Calculated properties

| formula | space group | system | lab value | theory | remark | result |
|---|---|---|---|---|---|---|
| BaAgGe | P4/nmm | - | - | r2SCAN+SOC | - | volume 27.9 Å³ per atom |
| SrPdH2 | R-3m | - | - | PET-OMat-S (machine-learned potential) | - | energy of formation -0.51 eV per atom |
| AlGa2P2Sb | Cm | -1% biaxial strain in the (100) plane | - | r2SCAN | - | volume 22.6 Å³ per atom |
| Cu3Au-type NbIr3 | - | - | - | AM05 | - | calculated band gap 0.00 eV |
| PbSnS2 | R3m | - | - | r2SCAN | - | lowest optical phonon at the zone centre (negative if imaginary) 40.81 cm⁻¹ |
| Ba2Cu3S5 | Cmmm | +3% biaxial strain in the (001) plane | - | HSE06 | - | volume 25.4 Å³ per atom |
| In2AlNAs2 | I-4m2 | +1% biaxial strain in the (001) plane | - | MS1 | - | volume 22.2 Å³ per atom |
| ordered CaCd0.5Zn0.5Te2 | I-4 | - | - | r2SCAN | - | energy of formation -1.07 eV per atom |
| SnSi3 | Pmmn | - | - | MS-B86bl | - | energy of formation 0.12 eV per atom |
| TiTa2Ru3 | P4/mmm | - | - | PBEsol | - | bulk modulus 259 GPa |
| LuInV2O8 | I-4m2 | - | - | PET-MAD-S 1.6 (machine-learned potential) | - | volume 12.5 Å³ per atom |
| K2TaNbO6 | Imm2 | +2% biaxial strain in the (010) plane, other dimensions held | - | HSE06 | - | calculated smallest direct gap 3.703 eV |
| ordered K0.5Na0.5CN | C2/c | - | - | r2SCAN | - | static permittivity 5.5 |
| BN (boron nitride) | F-43m | - | electron mobility 200 cm²/(V s) (cubic, 300 K), hole mobility 500 cm²/(V s) (cubic, 300 K, p-type, acceptor concentration 5e18 cm-3) | PBEsol on HSE06 bands + spin-orbit coupling | - | electron mobility at 300 K (mean over directions) 1242 cm²/(V s); electron mobility at 300 K (in the strained plane, on average) 1242 cm²/(V s); electron mobility at 300 K (normal to the strained plane) 1242 cm²/(V s); hole mobility at 300 K (mean over directions) 363.8 cm²/(V s); hole mobility at 300 K (in the strained plane, on average) 363.8 cm²/(V s); hole mobility at 300 K (normal to the strained plane) 363.8 cm²/(V s) |
| Y3Cu2 | Cmmm | - | - | PET-OMAD-S (machine-learned potential) | - | lowest optical phonon at the zone centre (negative if imaginary) 88.55 cm⁻¹ |
| Ba2Pd3P | Pmm2 | - | - | PBEsol | - | lowest optical phonon at the zone centre (negative if imaginary) 48.75 cm⁻¹; electron-phonon coupling constant λ 0.642; electrons' mean free path at 300 K 3.323 nm |
| RuNiAl2 | Cmmm | - | - | MACE-MPA-0 (machine-learned potential) | - | energy of formation -0.71 eV per atom |
| MgAuAs | P63mc | - | - | PBEsol | - | lowest optical phonon at the zone centre (negative if imaginary) 47.05 cm⁻¹ |
| Sr2AlBiO6 | I4/m | - | - | r2SCAN+D3(BJ) | doubtful | hole mass (harmonic mean over directions) 1.282 m_e |
| HfSn3O8 | P2 | - | - | PBEsol | - | energy of formation -2.17 eV per atom |
| CsLiGeF6 | P312 | - | - | PET-MAD-S 1.6 (machine-learned potential) | - | bulk modulus 29 GPa |
| YScAsTe | R3m | - | - | vdW-DF-C09 | - | density of states within about 0.2 eV of the Fermi level 0.531 states/eV per atom; mean Fermi velocity 3.583 10⁵ m/s |
| Cd2Zn3S2Se3 | Imm2 | -0.75% uniaxial strain along [010] | - | Stillinger-Weber (force field) | - | volume 23.3 Å³ per atom |
| La3Au | P4/mmm | - | - | r2SCAN | - | resistivity times mean free path, ρλ (in the basal plane) 9.958 10⁻¹⁶ Ω m²; resistivity times mean free path, ρλ (along c) 13.59 10⁻¹⁶ Ω m² |
| Al3InNP2As | Pm | - | - | r2SCAN | - | density 3.761 g/cm³; mean distance to the nearest neighbour 2.197 Å; lattice constant a 6.155 Å; lattice constant b 3.721 Å; lattice constant c 6.685 Å; β of the conventional cell 91.52 ° |
| AgInGeTe4 | I-4 | - | - | MS-B86bl | - | volume 35.3 Å³ per atom |
| Ti2NbGa | Fm-3m | - | - | PBEsol+DMFT | - | largest lasting moment of a d shell in the paramagnet 0.132 μB; largest instantaneous moment of a d shell 1.681 μB; mass enhancement of the quasiparticles 1.154 |
| Tl4SbBi3 | P-43m | - | - | AM05 | without LO-TO splitting | top optical phonon 130 cm⁻¹ |
| Ta2O5 (tantalum pentoxide) | C2/m | -1% biaxial strain in the (100) plane | unstrained Ta2O5 (phase not stated): band gap 4.0 eV (approximate) | HSE06 | - | calculated band gap 4.20 eV |
| Ba3Sc2ZrSO8 | C2/m | - | - | HSE06 | - | energy of formation -2.87 eV per atom |
| Cs3RbAu2As2 | Pm | on the lattice of Cs3RbAu2Sb2 | - | r2SCAN | without LO-TO splitting | top optical phonon 189 cm⁻¹ |
| Pb3S2Se | C2/c | -2.4% biaxial strain in the (001) plane | - | r2SCAN+rVV10 | - | calculated band gap 0.16 eV |